Computed values

1. Cd2 N4 V1 W1 [P-6m2]: MS-B86bl magnetization M 0.12 μB per atom
2. Cu2 Eu1 Si2 [I4/mmm], at 4 gigapascals: DFT-PBEsol magnetization M 1.33 μB per atom
3. Mg1 Mn2 O4 [R3m]: DFT-PBEsol (remark: not the ground state) magnetization M 0.86 μB per atom; vs measured: Mg1 Mn2 O4 (phase not stated): saturation moment per atom = 0.029 μB (4.2 K, approximate)
4. MnFe3 [Pmma], +1.5% uniaxial strain along [100]: DFT (r2SCAN) magnetization M 2.91 μB per atom
5. Fe2 Mn1 Pd1 Pt2 [P4/mmm], constrained to the MnFe2Pt2Ni lattice: DFT-PBEsol magnetization M 1.70 μB per atom
6. Co4 Pd3 Pt1 [I4/mmm]: DFT (r2SCAN) magnetization M 1.20 μB per atom
7. Mn3 Ru1 Ti4 [Pmmm]: MS-PBEl magnetization M 0.24 μB per atom
8. Ba2 Ca1 Ru1 Se6 [I4/m], biaxially strained by +1.2% in the (001) plane: SOGGA magnetization M 0.06 μB per atom
9. Fe1 La1 O3 [Imma]: HISS magnetization M 1.00 μB per atom; vs measured: Fe1 La1 O3 (orthorhombic perovskite, Pnma): saturation moment per atom = 0.0088 μB (single crystal, in a saturating field, weak ferromagnetic moment of canted antiferromagnet, bulk)
10. MnFe2PtPd2 [C2/m]: DFT (r2SCAN) magnetization M 1.92 μB per atom
11. Mn1 Te2 [R-3m]: hybrid DFT (HSE06) magnetization M 1.05 μB per atom
12. CoPt3Ni4 [Imm2], +2% biaxial strain in the (100) plane: HISS (remark: doubtful: the cells may be in different spin or electronic states, so their differences needn't come from the stated change) magnetization M 0.80 μB per atom